Computed values

- AgCoF3 (space group R-3c, #167): r²SCAN+U volume 12.6 Å³/atom